When a Si–Ti defect pair (Si_Hf–Ti_Hf) in monoclinic hafnium dioxide (net charge 0 e) is calculated with r²SCAN (remark: such values missed their lab check), the initial-state O 1s core-level shift ΔE_B with respect to the perfect crystal for the atom at 3.0 Å from the defect centre is 0.55 eV, the initial-state O 1s core-level shift ΔE_B with respect to the perfect crystal for the atom at 3.2 Å from the defect centre is -0.53 eV, the initial-state O 1s core-level shift ΔE_B with respect to the perfect crystal for the atom at 3.5 Å from the defect centre is -0.75 eV, the initial-state O 1s core-level shift ΔE_B with respect to the perfect crystal for the atom at 3.6 Å from the defect centre is 0.59 eV, the initial-state O 1s core-level shift ΔE_B with respect to the perfect crystal for the atom at 3.7 Å from the defect centre is 0.64 eV and the initial-state O 1s core-level shift ΔE_B with respect to the perfect crystal for the atom at 4.1 Å from the defect centre is -0.03 eV.